## LiBaSbS3 (space group Pbam)
r2SCAN+rVV10 results
Li-site Vzz: 0.08 ×10²¹ V/m²
EFG asymmetry parameter η at the Li site: 0.94
modulus of the lithium nuclear quadrupole coupling e²Qq/h: 0.077 MHz
highest NQR transition frequency for Li: 0.044 MHz

## Fr3AgF6 (space group C2/m, No. 12)
r2SCAN results
Ag-site Vzz: -0.19 ×10²¹ V/m²
EFG asymmetry parameter η at the Ag site: 0.85